CdLi₂O₄Pb [#121] by HSE06 hybrid DFT → computed Eg (direct) 2.09 eV, computed band gap in the presence of spin-orbit coupling 2.05 eV, computed minimum direct band gap with spin-orbit coupling 2.10 eV
Mg₁₁YZn [#12] by r2SCAN meta-GGA → NN Mg–Zn separation 2.85 Å, Mg–Mg nearest-neighbor distance 2.86 Å, NN Y–Mg separation 3.54 Å
BaFrS₄Sb [#11] by r2SCAN + SOC → valence-band spin splitting 0.00 meV, spin-splitting coefficient αVB 0.00 eV Å, conduction-band spin splitting Δc 0.00 meV, spin-splitting parameter α of the conduction band 0.00 eV Å
CsRb3I4 [Cmmm] by r2SCAN+rVV10 shifted to the HSE06 gap → a-axis refractive index at 589 nm 1.74, b-axis refractive index at 589 nm 1.73, refractive index nc at 589 nm 1.73